First-principles data

Within LC-ωPBE-D3(BJ)/SMD//B3LYP-D4, the aqueous cleavage of the Si-N bond of Si(NH2)-NH at a corner of the cage Si4(NH)6, whose other corners bear H (a cluster model of silicon nitride) by water (direct mechanism in pure water, no adduct, 3 extra explicit H2O, alternative to the lowest-energy path found) (remark: this method missed its lab check; ωB97M-V's Si-N barriers are far below those from measured etch rates) is found to have a Gibbs energy of activation at 25 °C taken as the largest increase from the reactants or any preceding minimum of 82.1 kJ mol⁻¹.

Within rev-vdW-DF2//r2SCAN+rVV10, the reaction Cl(g) → Cl(surface) on Cl-covered Mo(100) at a coverage of 2.5 Cl atoms/nm², starting from the clean surface (0.79 nm² slab cell) (remark: r2SCAN+rVV10 missed its lab check; r2SCAN+rVV10's magnetism here may be an artefact) is found to have an avg. reaction energy, zero to current coverage of -4.60 eV.

the aqueous equilibrium [Cu(H2O)4]⁺ + NO2⁻ ⇌ [Cu(NO2)(H2O)3] + H2O (ligand, in any protonation state: nitrite) was studied in LC-ωPBE-D3(BJ)/SMD//B3LYP-D4 with no outer waters (remark: the same calculation in ωB97M-V/SMD missed its lab check; the method's mean absolute error on like measurements is 8.8 log units), where its log K for binding at 25 °C equals 5.1.

An O atom (bonded to 2 In, 1 Ga and 1 Zn; to 2 In and 2 Zn without the defect; 3.36 Å from the defect) at an O vacancy holding two H (charge +2; as one H on metal and a hydroxyl; the missing O was bonded to 1 In, 1 Ga and 2 Zn; nearest metals Ga at 1.9 Å, Zn at 2.1 Å, Zn at 2.5 Å, In at 2.6 Å and Ga at 3.5 Å) in amorphous InGaZnO₄ quenched at 3 K/ps was studied in DFT (r2SCAN) (remark: not checked against measurements; a learned potential made the glass; includes a lasting rearrangement of the glass; without the cell's charged background, about 0.2 eV higher per unit of positive charge; with the core hole its sign may differ), where its ΔEB(O 1s, initial state) with respect to the pristine-film O average equals 0.25 eV and its initial-state chemical shift of the O 1s XPS binding energy from the same atom's defect-free value equals 0.50 eV.

Within RPBE ΔSCF on r2SCAN+rVV10 geometries, a Si atom (in C6H19N3Si; bonded to 3 N, and to O of the surface) of reacted SiH(NMe2)3 (rearranged) on Ir(111) with one fcc-bound O atom per four top-layer Ir atoms (2×2 periodicity) (adsorption density 0.98 nm⁻²) (remark: not checked against measurements; other products may be lower; the hole is probably overscreened in this small cell) is found to have a core-level Si 2p3/2 binding-energy shift (relative to Si bonded to H and 3 N in gaseous SiH(NMe2)3, after adding the adsorbate-free surface's work function) of 1.34 eV.

Within DFT (PBEsol), vacancy-assisted diffusion of substitutional Mg on Ti sites in hcp Ti (path: the lowest for long-range travel within one plane) is found to have a migration energy of 0.56 eV.

the Σ83 (735)[11-2] symmetric tilt grain boundary in rock-salt HfN was studied in RPBE (remark: not checked against measurements), where its GB energy equals 1.755 J m⁻².

the BCl₂⁻ + O dissociation channel of electron attachment to an isolated BOCl₂ molecule was studied in PBE0-D3(BJ)//ωB97X-D3(BJ) (remark: not checked against measurements), where its thermodynamic threshold (T = 0 K) equals 4.61 eV.

Within optB88-vdW//rev-vdW-DF2, an adlayer of atomic I on Al/Sc-terminated Al3Sc(111) (1.16 nm² cell) (remark: not checked against measurements) is found to have an average formation energy per adsorbate with respect to I2 gas, 6.0 adsorbates/nm² of -1.76 eV, an average formation energy per adsorbate with respect to I2 gas, 6.9 adsorbates/nm² of -1.68 eV and an average formation energy per adsorbate with respect to I2 gas, 7.7 adsorbates/nm² of -1.51 eV.

A suspended 0.8 nm diameter [010]-oriented nanowire of NiSi [Pnma] (modeled as a periodic Ni₇Si₇ cell of 14 atoms) was studied in PBEsol on rescaled r2SCAN geometries (remark: partly reconstructed from the ideal cut; functionals differ widely on its moments; its moments gain little, and may vanish with more k-points), where its maximum magnetic moment per atomic site equals 0.00 Bohr magnetons.

gaseous Nb(NtBu)F3⁺ (doublet, cation of: (tert-butylimido)trifluoroniobium) was studied in ωB97X-D3(BJ), where its lowest Hirshfeld spin population on a single F atom equals 0.00 and its maximum Hirshfeld Nα − Nβ on one F atom equals 0.03.

Within r2SCAN on PBEsol geometries, randomly distributed substitutional Al on Cu sites in CuAl₂ [I4/mcm] (defect-to-lattice-site ratio 11.9:100, corresponding to 36% of the copper positions) is found to have an approximate percentage of the projected density of states at EF on Cu atoms of 40 % and an approximate percentage of the projected density of states at EF on Al atoms of 60 %.